{"compound": "tetragonal MoFe₃Ir₁₂", "space_group": "P4/mmm, #123", "method": "DFT-PBEsol", "remark": "not the ground state", "ΔEf [eV/atom]": -0.09}